In experiments on TeO2 (α (paratellurite), P41212), the density is 6 g/cm³ (single crystal). tellurium dioxide in P4₁2₁2, No. 92 was studied in r²SCAN, where its density equals 5.04 g/cm3, its signed distance to the hull of all other phases (positive above) equals 82 meV/atom and its cohesive energy equals 3.62 eV per atom. Within DD-r2SCANH with spin-orbit coupling, the lithium yttrium copper telluride LiY₂CuTe₄ in P3m1, No. 156 is found to have a theoretical band gap of 1.49 eV. ScRh₆GeP₃ in P6̄, No. 174 was studied in r²SCAN, where its magnetization M equals 0.00 μ_B/atom. Within r²SCAN, the sodium strontium copper fluoride Na₂SrCuF₇ in Cmmm, No. 65 is found to have a theoretical lowest direct bandgap of 1.61 eV. Within a study of an altermagnet's splitting in HSE06 (with r2SCAN's k-mesh correction), Mn₂SnSeS₃ in Amm2, No. 38 is found to have an average altermagnetic splitting ⟨ΔE⟩ from HSE06 of 0.084 eV. NaRu3P3 in I4/mmm (element: Ru) was studied in PBEsol, harmonic, where its minimum PBEsol ω_opt at Γ (< 0 if imaginary) equals 56 cm-1, its highest Γ-point phonon frequency without LO-TO splitting (PBEsol) equals 491 cm-1, its min ω_ph(q) over cell-doubling q (PBEsol, < 0 if imaginary) equals 29 cm-1, its most negative imaginary-mode wavenumber calculated with the PBEsol functional (0 if none) equals 0 cm-1, its PBEsol highest phonon frequency ω_max equals 492 cm-1 and its ⟨ω_ph⟩ from PBEsol equals 262 cm-1. Within r²SCAN, the lithium ytterbium aluminum fluoride LiYbAlF₆ in P3̄1c, No. 163 is found to have a magnetization M of 0.00 μ_B/atom. Ge₄P₃H₇ in R3, No. 146 was studied in HSE06, where its theoretical lowest direct bandgap equals 4.12 eV. Within r²SCAN, Rb2K4S3 in C2/m is found to have a ΔE_f of -1.24 eV per atom. the cesium silver hafnium fluoride CsAgHfF₆ in P4/nmm, No. 129 was studied in r²SCAN, where its magnetization M equals 0.00 μ_B/atom. Within PBE, Ni₅BSe₂ in I4/mcm, No. 140 is found to have a magnetization M of 0.00 μ_B/atom. anti-CdCl2-type cesium oxide was studied in PBEsol, where its magnetization M equals 0.00 μ_B/atom.